{"compound": "rhombohedral NiRhF₆ (10-10) surface", "space_group": "R-3", "system": "film thickness 5.7 Å", "method": "PBEsol", "work function [eV]": 7.8}
{"compound": "orthorhombic Ag₃CuIn (100) surface", "space_group": "Pnma", "system": "film thickness 7.0 Å", "method": "PBEsol", "work function [eV]": 4.2}
{"compound": "trigonal Ru₃CuAl₂ (10-10) surface", "space_group": "P-3m1", "system": "film thickness 10.9 Å", "method": "r²SCAN+D3(BJ)-ATM", "work function [eV]": 4.7}
{"compound": "tetragonal Hf₂Ir (100) surface", "space_group": "I4/mmm", "system": "film thickness 8.1 Å", "method": "r2SCAN", "work function [eV]": 3.8}
{"compound": "InBi (indium monobismuthide)", "system": "slab model of the (010) surface, around 8 Å in thickness, indices relative to the ordered structure's axes, outermost In exchanged for Tl", "method": "HSE06", "work function [eV]": 4.2}
{"compound": "orthorhombic V₅Al (100) surface", "space_group": "Cmmm", "system": "film thickness 6.4 Å", "method": "LDA", "work function [eV]": 5.2}
{"compound": "monoclinic PtTe₅ (100) surface", "space_group": "P2/m", "system": "film thickness 10.2 Å", "method": "r2SCAN", "work function [eV]": 4.9}
{"compound": "tetragonal BaPd₂Sb₂ (100) surface", "space_group": "P4/nmm", "system": "film thickness 4.7 Å", "method": "HSE06", "work function [eV]": 3.5}
{"compound": "rhombohedral Ca₃La₂ (11-20) surface", "space_group": "R-3m", "system": "film thickness 7.5 Å", "method": "HISS", "work function [eV]": 2.8}
{"compound": "HfCoSi", "space_group": "P4/nmm", "system": "(100) surface, 5.5 Å film", "method": "PBEsol", "work function [eV]": 4.2}
{"compound": "tetragonal HfMn₂P₂ (100) surface", "space_group": "I4/mmm", "system": "film thickness 7.6 Å", "method": "TM", "remark": "doubtful", "work function [eV]": 4.4}
{"compound": "rhombohedral Pb₂CGe (11-20) surface", "space_group": "R3m", "system": "film thickness 6.1 Å", "method": "r2SCAN", "remark": "doubtful", "work function [eV]": 3.3}